DFT results

Crystal	Symmetry	System	Method	Largest spin moment on one atom [μB]
AgErS₂	R3̄m	-	HSE06 hybrid DFT	2.994
TiBr₃	R3̄	-	HISS	0.926
NiNO₂F₆	Cmmm	at a pressure of 1.5 GPa	HSE06+D3(BJ)	0.697
OsHBr₆	C2/m	at a pressure of 2 GPa	DFT-LDA	1.138